crystal  space group  method  formation energy per atom [eV/atom]
orthorhombic Ga2Co  Cmcm, orthorhombic  DFT (r2SCAN)  -0.14
monoclinic Zn9Pd3Sr  C2/m, monoclinic  DFT (r2SCAN)  -0.36
orthorhombic ordered LiI0.25Br0.5Cl0.25  Pmn21, orthorhombic  r2SCAN+rVV10  -1.72
TlZnSnCl5  C2/c  r2SCAN+rVV10  -1.26
YMgZn  P-62m  DFT (r2SCAN)  -0.32
monoclinic ScYLa2S6  P21/c, monoclinic  DFT (r2SCAN)  -2.42
orthorhombic Pd3La2Si  Pmm2, orthorhombic  DFT (r2SCAN)  -0.89
tetragonal Co4VTi5  P4/mmm, tetragonal  DFT (r2SCAN)  -0.31
Rb2POF5  I4mm  DFT (r2SCAN)  -2.85
rhombohedral SrRaS2  R-3m, rhombohedral  r2SCAN+rVV10  -2.36
trigonal YLa2As3  P-3m1, trigonal  r2SCAN+rVV10  -1.82
monoclinic CoZr2Ge2  C2/m, monoclinic  DFT (r2SCAN)  -0.76
Ta5Ru6Ga  Immm  DFT (r2SCAN)  -0.43
rhombohedral PuTl3Na3Br8  R-3m, rhombohedral  r2SCAN+rVV10  -1.43
hexagonal Nb3B2S  P63/mmc, hexagonal  DFT (r2SCAN)  -0.88
tetragonal In5PdSc  P4/mmm, tetragonal  DFT (r2SCAN)  -0.43
monoclinic Zn3BaGe2  C2/m, monoclinic  DFT (r2SCAN)  -0.30
monoclinic C12H4B2Br2Cl4  C2/c, monoclinic  r2SCAN+rVV10  -0.10
monoclinic CuBiBaTe3  P21/m, monoclinic  r2SCAN+rVV10  -0.81
Ra2HfSnO6  Fm-3m  DFT (r2SCAN)  -2.99
orthorhombic Bi2RhCa3  Pnma, orthorhombic  r2SCAN+rVV10  -0.84
TlYGa2I6  R3  r2SCAN+rVV10  -0.87
Gd6C3Cl5  C2/m  DFT (r2SCAN)  -1.61
tetragonal Ga4Au3RhSr2  P-4m2, tetragonal  DFT (r2SCAN)  -0.65